DFT results

second transition state in the aqueous cleavage of the Hf-N bond of Hf(OH)3-NH2 (a cluster model of the oxidised surface of a nitride of Hf) by HF with H3O⁺, 3 further explicit waters, etchant at 1 mol/L, its parts already together, a path on which the metal first binds the new group; at this point: Hf-N breaks / B3LYP-D4/C-PCM / Hf-N distance (bond to the leaving group): 3.181 Å / magnitude of the imaginary frequency: 123 cm-1
gas-phase reaction Hf(N(CH3)2)4 + cyclo[CH2SiH2CH2SiH2] → Hf(CH2SiH2CH2SiH2N(CH3)2)(N(CH3)2)3, second reactant: a molecular model of a carbosilane ring of two Si; surface modeled: a low-k organosilicate / ωB97X-D3(BJ) / Hf-N distance (reacting bond in the first reactant): 2.05 Å / Hf-N Mayer bond order (reacting bond in the first reactant): 1.04 / Hirshfeld charge on the Hf in the first reactant: 0.70 e / Si-C distance (reacting bond in the second reactant): 1.89 Å / Si-C Mayer bond order (reacting bond in the second reactant): 1.03 / Hirshfeld charge on the Si at the reaction site in the second reactant: 0.34 e
first transition state in the aqueous cleavage of the Hf-N bond of Hf(OH)3-NH2 (a cluster model of the oxidised surface of a nitride of Hf) by F⁻, 3 further explicit waters, etchant at 1 mol/L, a path on which the metal first binds the new group; at this point: Hf-F forms / B3LYP-D4/C-PCM / Hf-N distance (bond to the leaving group): 2.398 Å / magnitude of the imaginary frequency: 98 cm-1 / Hf-F distance (forming bond): 2.835 Å / angle between the forming bond and the bond to the leaving group: 65 degrees
gaseous Hf(NHMe)(OMe)3 / PBE0-D3(BJ) / Hf-N distance (centre to ligand): 2.032 Å / Hf-O distance (centre to ligand): 1.915 Å / intrinsic atomic orbital charge on the central Hf: 1.54 e / Bader charge on the central Hf: 2.63 e